formula & theory & remark & E_f (vs. CH₄(g), H₂(g)) [eV] \\
\hline
CH₃CH₂CH₂/γ-TiAl(110) (Al-terminated) & optB88-vdW//rev-vdW-DF2 & the same calculation in rev-vdW-DF2 missed its lab check & 1.75 \\